Simulation summary

1. Hf2ZrCN2 [I4mm, #107]: PET-OMat-S (machine-learned potential) E_form -1.58 eV per atom
2. Ti2CN [R-3m, #166], O_N, sublattice concentration 1/7: PBEsol lattice constant a 3.002 angstrom, cell length c 14.78 angstrom, average distance from the impurity site to the 6 nearest atoms 2.183 angstrom, per-atom volume change ΔV/V0 0.252 %
3. δ-WN [P-6m2], neutral W vacancy, 36-atom cell, W-rich: PBE formation energy -3.07 eV
4. monoclinic ZrO2 [P21/c], (010) surface, 7.9 Å film: LDA ionization potential (IP) 4.07 eV